DFT results

1. CaSiO2S (P4mm): DFT-PBEsol formation enthalpy -2.32 eV/atom